DFT-r2SCAN gives FeMnZn (I4mm) a magnetisation of 1.84 T and a spin polarisation at Fermi level of -35 %.